Computed values

According to r2SCAN, MoGe2 in Pnma has a Fermi-level density of states of 0.099 per eV per atom.